- ordered Zr0.5Ti0.5TaIr2Si2 (space group No. 6), ε_biax = -3% in the (001) plane: PBE volume 15 Å³ per atom